First-principles data

At the r2SCAN meta-GGA level, La₃CuN₃ [P4/mmm] shows a net magnetization of 0.00 μB/atom.
At the HSE06 hybrid DFT level, KMgBr₃ [R3̄] shows a HSE06 main Raman peak position in the region above 50 cm⁻¹ of 148 cm-1, an absolute Raman efficiency of the dominant line above 50 cm⁻¹ at the HSE06 level of 20.8 10⁻⁹ per cm and steradian, a HSE06 differential Raman cross section per unit volume summed over all non-LO lines above 50 cm⁻¹ of 41.6 10⁻⁹ per cm and steradian, a strongest-peak-to-total Raman area ratio A_peak/A_total (HSE06) of 50 % and a maximum phonon frequency ω_max at Γ (HSE06, no NAC) of 262 cm-1.
At the DFT (PBEsol) level, W₄FeB₄ [C2/m] shows a formation enthalpy of -0.47 eV atom⁻¹.
At the HSE06 with spin-orbit coupling level, La₄Be₅B₁₁O₂₇F [P1] shows a computed E_gap of 7.27 eV.
According to Boltzmann equation in PET-MAD, on a structure that the potential relaxed and DFT didn't, BeSiN₂ [P4̄m2] (temperature: 300, grain: 20) has a direction-averaged lattice thermal conductivity at 300 K from the phonon BTE with a machine-learning interatomic potential of 246.32 W/(m·K), a largest principal value of the lattice thermal conductivity tensor at 300 K (machine learning interatomic potential, phonon BTE) of 291.13 W/(m·K), a lattice contribution to the thermal conductivity at 300 K, minimized over direction (Boltzmann equation, ML interatomic potential) of 156.71 W/(m·K), a lattice thermal conductivity anisotropy ratio κ_max/κ_min at 300 K (BTE, machine-learned potential) of 1.86, an average isotopically pure lattice thermal conductivity at 300 K (BTE, machine-learning potential) of 265.15 W/(m·K) and a MLIP-BTE average phonon linewidth normalized by frequency at 300 K of 0.16 %.
According to TASK, InSe₃ [P1] has a computed E_gap of 1.46 eV.
According to r2SCAN meta-GGA, the (211) surface plane of ordered W₀.₇₅Mo₀.₂₅ [Pm3̄n] has an E_vac − EF of 4.41 eV.
According to r2SCAN meta-GGA, the (100) surface plane of defect chalcopyrite ZnAl₂Te₄ has an ionization potential of 5.52 eV.